formula, space group, case, functional, result
tetragonal In2Ba4Te2Se5, "P4/mbm, tetragonal", substitutional K impurity at the Ba site, "r2SCAN+rVV10, against HSE06's band edges", acceptor level above the VBM 0.47 eV; energy separation between the deepest defect level and the nearest band edge 0.47 eV
α-germanium monosulfide, -, substitutional N impurity at the S site, "r2SCAN+rVV10, against HSE06's band edges", acceptor level above the VBM 0.24 eV; energy separation between the deepest defect level and the nearest band edge 0.24 eV; defect-related photoluminescence (PL) peak energy 1.24 eV; classical carrier capture barrier ΔEb 1.86 eV